{"compound": "wurtzite GaAs", "method": "GGA-PBEsol", "elastic tensor component C33 [GPa]": 153.1, "elastic tensor component C44 [GPa]": 34.31, "Poisson's ratio (Voigt–Reuss–Hill average)": 0.247, "Vickers hardness HV from an empirical formula [GPa]": 6.389, "longitudinal acoustic velocity (polycrystalline average) [km s⁻¹]": 4.880, "polycrystalline shear wave velocity [km s⁻¹]": 2.829, "measured": "GaAs (F-43m): longitudinal speed of sound 5.24 km/s, transverse speed of sound 3.35 km/s (300 K); GaAs (cubic, F-43m): Knoop hardness 7.35 GPa (298 K); GaAs (sphalerite, F-43m): Poisson's ratio 0.29"}
{"compound": "InTe", "space_group": "R3m", "method": "PBE+D3(BJ)", "elastic tensor component C33 [GPa]": 32.80, "elastic tensor component C44 [GPa]": 11.11, "Poisson's ratio (Voigt–Reuss–Hill average)": 0.260}
{"compound": "MgZr2N3I", "space_group": "P4/mmm", "method": "GGA-PBEsol", "elastic tensor component C33 [GPa]": 140.7, "elastic tensor component C44 [GPa]": 24.02, "Poisson's ratio (Voigt–Reuss–Hill average)": 0.284, "longitudinal acoustic velocity (polycrystalline average) [km s⁻¹]": 5.670, "polycrystalline shear wave velocity [km s⁻¹]": 3.116, "θD from the mean sound velocity [K]": 417.8}
{"compound": "ZnGeN2", "space_group": "P3m1", "system": "on the lattice of ZnSnN2", "method": "GGA-PBEsol", "elastic tensor component C33 [GPa]": 155.3, "elastic tensor component C44 [GPa]": 60.89, "Poisson's ratio (Voigt–Reuss–Hill average)": 0.158, "longitudinal acoustic velocity (polycrystalline average) [km s⁻¹]": 5.381, "polycrystalline shear wave velocity [km s⁻¹]": 3.430, "θD from the mean sound velocity [K]": 471.1}
{"compound": "InAlSb2", "space_group": "P3m1", "method": "DFT-LDA", "elastic tensor component C33 [GPa]": 98.65, "elastic tensor component C44 [GPa]": 23.53, "Poisson's ratio (Voigt–Reuss–Hill average)": 0.282, "Vickers hardness HV from an empirical formula [GPa]": 4.029, "longitudinal acoustic velocity (polycrystalline average) [km s⁻¹]": 4.135, "polycrystalline shear wave velocity [km s⁻¹]": 2.279}
{"compound": "Rb2LiInCl6", "space_group": "P4/mmm", "method": "GGA-PBEsol", "elastic tensor component C33 [GPa]": 25.04, "elastic tensor component C44 [GPa]": 6.83, "reciprocal of the direction-averaged inverse hole effective mass [m0]": 1.681}
{"compound": "KMgSb", "space_group": "P4/nmm", "method": "r²SCAN", "elastic tensor component C33 [GPa]": 38.42, "elastic tensor component C44 [GPa]": 11.83, "Poisson's ratio (Voigt–Reuss–Hill average)": 0.238, "longitudinal acoustic velocity (polycrystalline average) [km s⁻¹]": 3.819, "polycrystalline shear wave velocity [km s⁻¹]": 2.240, "θD from the mean sound velocity [K]": 233.0}
{"compound": "In2GaAs3", "space_group": "I-4m2", "system": "same cell size and shape as In2GaP3", "method": "GGA-PBEsol", "elastic tensor component C33 [GPa]": 123.3, "elastic tensor component C44 [GPa]": 37.63, "Poisson's ratio (Voigt–Reuss–Hill average)": 0.364, "longitudinal acoustic velocity (polycrystalline average) [km s⁻¹]": 4.694, "polycrystalline shear wave velocity [km s⁻¹]": 2.169, "θD from the mean sound velocity [K]": 253.9}